Simulation summary

r²SCAN+D3(BJ) gives C₇H₉NO₂Se (space group P1) (lattice parameters set to C₇H₉NO₂S values) (remark: doubtful) an electron effective mass of 2.51 electron masses. SOGGA gives C₈H₁₀N₂O₆ (space group P1) (+2.4% axial strain along [100] at fixed cross-section) an electron effective mass of 5.49 electron masses. r²SCAN+D3(BJ) predicts that TeAsI (space group P21/m) (+2.4% biaxial strain in the (100) plane) has an electron effective mass of 0.25 electron masses. GGA-PBEsol predicts that MnGe2O5 (space group P-1) (remark: not the ground state; doubtful: the gap is so narrow that the bands may be inverted) has an electron effective mass of 0.34 electron masses. optPBE-vdW gives the strontium scandium silver telluride SrScAgTe₃ (space group P2₁/m) an electron effective mass of 0.51 electron masses. r²SCAN predicts that CS₂ (space group Pbcn) (remark: doubtful) has an electron effective mass of 1.64 electron masses. mBEEF gives Ga4Al4Se7S (space group P3m1) an electron effective mass of 0.31 electron masses. rev-vdW-DF2 gives COS (space group R3m) (-1% isotropic strain within the (101̄0) plane) (remark: doubtful) an electron effective mass of 1.80 electron masses. r²SCAN+D3(BJ) gives C₈H₁₈N₂Te₄ (space group C2/m) an electron effective mass of 1.00 electron masses. r²SCAN+D3(BJ) predicts that the potassium cadmium tin iodide K₂CdSnI₆ (space group R3) has an electron effective mass of 0.36 electron masses. r²SCAN predicts that MgCd4Zn2Te7 (space group Imm2) has an electron effective mass of 0.11 electron masses. SCAN gives Ba2Ga2O5 (space group Ima2) (on the lattice of Ba2In2O5) an electron effective mass of 0.20 electron masses.